- Ca6AuN3 (P21/m), 197Au Mössbauer spectrum: r²SCAN Mössbauer quadrupole splitting of gold 1.29 mm/s, V_zz at the Au nucleus 11.7 ×10²¹ V/m², EFG asymmetry parameter η at the Au site 0.49
- FePd5Au2 (No. 139), Au-197 Mossbauer data: r²SCAN Mössbauer quadrupole splitting of gold 0.85 mm/s, V_zz at the Au nucleus 7.94 ×10²¹ V/m², EFG asymmetry parameter η at the Au site 0.27
- Sc4AuCSb (No. 63), Au-197 Mossbauer data: r²SCAN Mössbauer quadrupole splitting of gold 4.16 mm/s, V_zz at the Au nucleus 38.3 ×10²¹ V/m², EFG asymmetry parameter η at the Au site 0.39
- AgIrS2 (No. 13), Ir-193 Mossbauer data: r²SCAN Mössbauer quadrupole splitting of iridium 2.07 mm/s, V_zz at the Ir nucleus 13.4 ×10²¹ V/m², EFG asymmetry parameter η at the Ir site 0.16
- MgTa2Ir2 (No. 127), Ir-193 Mossbauer data: r²SCAN Mössbauer quadrupole splitting of iridium -1.44 mm/s, V_zz at the Ir nucleus -8.76 ×10²¹ V/m², EFG asymmetry parameter η at the Ir site 0.65
- Sr2RhIrAl4 (No. 38), Ir-193 Mossbauer data: r²SCAN Mössbauer quadrupole splitting of iridium 3.39 mm/s, V_zz at the Ir nucleus 21.9 ×10²¹ V/m², EFG asymmetry parameter η at the Ir site 0.09
- CaAu2F8 (No. 97), Au-197 Mossbauer data: r²SCAN Mössbauer quadrupole splitting of gold -2.64 mm/s, V_zz at the Au nucleus -24.9 ×10²¹ V/m², EFG asymmetry parameter η at the Au site 0.03
- Li2AuVO2 (P-3m1), 197Au Mössbauer spectrum: r²SCAN Mössbauer quadrupole splitting of gold 4.04 mm/s, V_zz at the Au nucleus 38.1 ×10²¹ V/m², EFG asymmetry parameter η at the Au site 0.01